Computed values

rev-vdW-DF2 gives the decomposition of surface-bound HCOO to surface-bound HCO and oxygen adatom on Mo(110) a dTS(C-O), breaking bond of 1.60 Å, a ν‡ (magnitude of the imaginary frequency, fixed slab) of 213 1/cm, a total net Bader charge of the adsorbed species in the TS geometry of -1.41 e and a ZPE(TS) − ZPE(reactant state) of -0.05 eV.

r2SCAN + SOC + Boltzmann transport with a constant mean free path predicts that WNiP2 (P63/mmc) (r2SCAN structure) (remark: the same calculation in r2SCAN missed its lab check) has an apparent Hall density at T = 295 K based on the magnitude of the average RH of 3.22 ×10²² cm⁻³ and a Hall mobility per nanometre of carrier mean free path (T = 295 K) of 0.886 cm2/V·s.